Relaxed structures from a DFT study of NH3 adsorbed on Al/Cu-terminated η2-CuAl(001) (axes b < c < a)

They can include metastable forms and reference structures, such as a clean host or a free molecule. Learned potentials proposed many of the starting structures, and made any amorphous part.

A slab (Al60Cu55H3N), relaxed in rev-vdW-DF2 with the first 80 atoms held:
119
Lattice="11.861 0 0 -5.7262 10.3872 0 0 0 27.5" pbc="T T F"
Al 3.222 1.439 6
Cu 5.719 1.651 6.026
Al -0.295 3.516 6
Cu 2.202 3.728 6.026
Al 8.048 5.594 6
Cu -1.315 5.806 6.026
Al 4.531 7.671 6
Cu 7.028 7.883 6.026
Al 1.013 9.749 6
Cu 3.511 9.961 6.026
Al 8.217 1.863 6.053
Al 4.699 3.94 6.053
Al 1.182 6.018 6.053
Al -2.335 8.095 6.053
Al 6.008 10.173 6.053
Cu 1.074 1.818 7.314
Cu 9.417 3.895 7.314
Cu 5.9 5.973 7.314
Cu 2.382 8.05 7.314
Cu -1.135 10.128 7.314
Cu 10.333 1.429 7.399
Cu 6.815 3.507 7.399
Cu 3.298 5.584 7.399
Cu -0.219 7.662 7.399
Cu -3.737 9.739 7.399
Al 5.745 1.694 8.638
Al 2.228 3.772 8.638
Al -1.29 5.849 8.638
Al 7.054 7.926 8.638
Al 3.536 10.004 8.638
Al 2.954 0.985 8.86
Al -0.563 3.063 8.86
Al 7.78 5.14 8.86
Al 4.263 7.217 8.86
Al 0.745 9.295 8.86
Al 0.163 0.276 9.083
Al 8.507 2.353 9.083
Al 4.989 4.431 9.083
Al 1.472 6.508 9.083
Al -2.046 8.586 9.083
Cu 7.436 0.541 10.321
Cu 3.919 2.618 10.321
Cu 0.401 4.696 10.321
Cu -3.116 6.773 10.321
Cu 5.227 8.851 10.321
Cu 4.834 0.152 10.406
Cu 1.317 2.229 10.406
Cu -2.201 4.307 10.406
Cu 6.143 6.384 10.406
Cu 2.625 8.462 10.406
Al 9.552 0.107 11.668
Cu 0.189 0.319 11.694
Al 2.686 0.531 11.72
Al 6.035 2.185 11.668
Cu 8.532 2.397 11.694
Al -0.832 2.608 11.72
Al 2.517 4.262 11.668
Cu 5.015 4.474 11.694
Al 7.512 4.686 11.72
Al -1 6.34 11.668
Cu 1.497 6.551 11.694
Al 3.995 6.763 11.72
Al -4.518 8.417 11.668
Cu -2.02 8.629 11.694
Al 0.477 8.841 11.72
Cu 7.404 0.486 12.982
Cu 3.886 2.564 12.982
Cu 0.369 4.641 12.982
Cu -3.148 6.718 12.982
Cu 5.195 8.796 12.982
Cu 4.802 0.097 13.067
Cu 1.284 2.175 13.067
Cu -2.233 4.252 13.067
Cu 6.111 6.33 13.067
Cu 2.593 8.407 13.067
Al 0.214 0.362 14.305
Al 8.557 2.44 14.305
Al 5.04 4.517 14.305
Al 1.523 6.595 14.305
Al -1.995 8.672 14.305
Al 5.78 1.761 14.538
Al -1.248 5.911 14.539
Al 7.095 7.992 14.538
Al 3.574 10.072 14.538
Al 2.261 3.829 14.551
Al 3 1.016 14.742
Al -0.558 3.118 14.742
Al 7.809 5.197 14.756
Al 4.299 7.279 14.772
Al 0.781 9.347 14.756
Cu 10.26 1.293 16.074
Cu 6.742 3.374 16.065
Cu 3.221 5.454 16.06
Cu -0.3 7.533 16.065
Cu -3.821 9.609 16.074
Cu 7.696 0.993 16.187
Cu 4.169 3.073 16.187
Cu 0.679 5.135 16.187
Cu -2.846 7.219 16.187
Cu 5.493 9.3 16.198
Al 0.608 1.029 17.143
Al 8.942 3.084 17.112
Al 5.439 5.178 17.081
Al 1.908 7.263 17.081
Al -1.616 9.32 17.113
Cu 3.053 1.152 17.242
Cu -0.464 3.229 17.242
Al 5.511 1.333 17.323
Cu 7.89 5.306 17.264
Al -1.493 5.469 17.323
Cu 4.359 7.381 17.296
Al 6.839 7.554 17.322
Cu 0.838 9.472 17.264
Al 3.314 9.636 17.322
Al 2.023 3.425 17.431
N 2.414 4.087 19.332
H 2.929 4.979 19.276
H 2.99 3.415 19.85
H 1.546 4.25 19.856

A slab (Al60Cu55H3N), relaxed in rev-vdW-DF2 with the first 80 atoms held:
119
Lattice="11.861 0 0 -5.7262 10.3872 0 0 0 27.5" pbc="T T F"
Al 3.222 1.439 6
Cu 5.719 1.651 6.026
Al -0.295 3.516 6
Cu 2.202 3.728 6.026
Al 8.048 5.594 6
Cu -1.315 5.806 6.026
Al 4.531 7.671 6
Cu 7.028 7.883 6.026
Al 1.013 9.749 6
Cu 3.511 9.961 6.026
Al 8.217 1.863 6.053
Al 4.699 3.94 6.053
Al 1.182 6.018 6.053
Al -2.335 8.095 6.053
Al 6.008 10.173 6.053
Cu 1.074 1.818 7.314
Cu 9.417 3.895 7.314
Cu 5.9 5.973 7.314
Cu 2.382 8.05 7.314
Cu -1.135 10.128 7.314
Cu 10.333 1.429 7.399
Cu 6.815 3.507 7.399
Cu 3.298 5.584 7.399
Cu -0.219 7.662 7.399
Cu -3.737 9.739 7.399
Al 5.745 1.694 8.638
Al 2.228 3.772 8.638
Al -1.29 5.849 8.638
Al 7.054 7.926 8.638
Al 3.536 10.004 8.638
Al 2.954 0.985 8.86
Al -0.563 3.063 8.86
Al 7.78 5.14 8.86
Al 4.263 7.217 8.86
Al 0.745 9.295 8.86
Al 0.163 0.276 9.083
Al 8.507 2.353 9.083
Al 4.989 4.431 9.083
Al 1.472 6.508 9.083
Al -2.046 8.586 9.083
Cu 7.436 0.541 10.321
Cu 3.919 2.618 10.321
Cu 0.401 4.696 10.321
Cu -3.116 6.773 10.321
Cu 5.227 8.851 10.321
Cu 4.834 0.152 10.406
Cu 1.317 2.229 10.406
Cu -2.201 4.307 10.406
Cu 6.143 6.384 10.406
Cu 2.625 8.462 10.406
Al 9.552 0.107 11.668
Cu 0.189 0.319 11.694
Al 2.686 0.531 11.72
Al 6.035 2.185 11.668
Cu 8.532 2.397 11.694
Al -0.832 2.608 11.72
Al 2.517 4.262 11.668
Cu 5.015 4.474 11.694
Al 7.512 4.686 11.72
Al -1 6.34 11.668
Cu 1.497 6.551 11.694
Al 3.995 6.763 11.72
Al -4.518 8.417 11.668
Cu -2.02 8.629 11.694
Al 0.477 8.841 11.72
Cu 7.404 0.486 12.982
Cu 3.886 2.564 12.982
Cu 0.369 4.641 12.982
Cu -3.148 6.718 12.982
Cu 5.195 8.796 12.982
Cu 4.802 0.097 13.067
Cu 1.284 2.175 13.067
Cu -2.233 4.252 13.067
Cu 6.111 6.33 13.067
Cu 2.593 8.407 13.067
Al 0.214 0.362 14.305
Al 8.557 2.44 14.305
Al 5.04 4.517 14.305
Al 1.523 6.595 14.305
Al -1.995 8.672 14.305
Al 5.78 1.761 14.538
Al -1.249 5.912 14.538
Al 7.095 7.993 14.537
Al 3.574 10.072 14.537
Al 2.261 3.829 14.551
Al 3 1.016 14.742
Al -0.558 3.118 14.742
Al 7.809 5.196 14.756
Al 4.299 7.279 14.772
Al 0.781 9.347 14.756
Cu 10.26 1.293 16.074
Cu 6.741 3.374 16.065
Cu 3.221 5.454 16.06
Cu -0.3 7.533 16.065
Cu -3.821 9.609 16.074
Cu 7.696 0.992 16.187
Cu 4.169 3.073 16.187
Cu 0.679 5.135 16.187
Cu -2.846 7.219 16.187
Cu 5.493 9.3 16.198
Al 0.608 1.029 17.143
Al 8.942 3.084 17.112
Al 5.439 5.177 17.081
Al 1.908 7.263 17.081
Al -1.616 9.32 17.113
Cu 3.052 1.152 17.242
Cu -0.465 3.229 17.242
Al 5.511 1.333 17.323
Cu 7.89 5.306 17.264
Al -1.494 5.469 17.323
Cu 4.359 7.381 17.296
Al 6.839 7.554 17.322
Cu 0.838 9.472 17.264
Al 3.314 9.636 17.322
Al 2.023 3.425 17.431
N 2.417 4.086 19.331
H 2.919 4.984 19.275
H 3.008 3.419 19.841
H 1.552 4.234 19.864
